Computed values

Mn3CoAl4 (space group P4/mmm), Cd substituting for Al (Cd_Al) (12-fold site), 1 in 16
functional: PET-OMat-S (machine-learned potential)
substitutional energy: 1.66 eV

K2NiF4-type distrontium ruthenate, Na substituting for Sr (Na_Sr), 1 in 10
functional: DFT-PBEsol
substitutional energy: 2.91 eV